First-principles data

Formula  System  Method  Remark  Result
hydroxylated (101) face of α-cristobalite (SiO2) bearing 4.9 Q³ silanols per nm²  etch step (*O)3TiF + HF(g) + H2O(g) → (*O)2TiF2···*OH + H2O(g) (HF adding across the Ti-O back bond, with H2O as the proton's relay; Ti in place of the reacting Si atom), lateral cell size: 1.63 nm²  r2SCAN+rVV10  this method missed its lab check on barriers; a better way to the gas may need less; a lower adsorbed state, with the proton already passed, may exist  overall barrier (largest rise from any state to a later one, desorption included) 0.89 eV
zircon-type ZrSiO4  O-site vacancy (VO), charge -1, spin 1/2, about Cs symmetry, nucleus: O with 1 Si at 1.61 Å and 2 Zr at 2.21 to 2.26 Å, 2.26 Å from the atom with the most spin  PBEsol on HSE06 geometries  -  isotropic ¹⁷O hyperfine coupling a 3.52 MHz; axial ¹⁷O hyperfine coupling b (A∥ = a + 2b) -0.70 MHz; net spin on the atom (in its Voronoi cell) 0.017 electrons
an isolated pair of neutral Zn and Cs atoms  lowest electronic state found, relative to the separate atoms  scalar-relativistic ωB97M-V  not checked against measurements  interaction energy (2.2 Å apart) 3.420 eV; interaction energy (2.4 Å apart) 2.099 eV; interaction energy (2.6 Å apart) 1.321 eV; interaction energy (2.8 Å apart) 0.879 eV; interaction energy (3 Å apart) 0.497 eV; interaction energy (3.25 Å apart) 0.213 eV
H-elimination step cyclo[CH(CH2CH3)CH2CH2CH2CH2]* → cyclo[C(CH2CH3)CH2CH2CH2CH2]* + H* on an Rh(211) slab  -  harmonic transition-state theory on RPBE//rev-vdW-DF2  -  log10 of the backward rate constant in s⁻¹ (300 °C, per site at unit coverages) 5.9; log10 of the reaction probability per collision from the gas (300 °C) -13.9